DFT results

When rhombohedral TaNiSi (112̄0) [R3̄m] (3.9 Å thick) is calculated with HSE (remark: doubtful: it includes the strain energy of another functional's geometry), the surface energy is 2.12 J/m².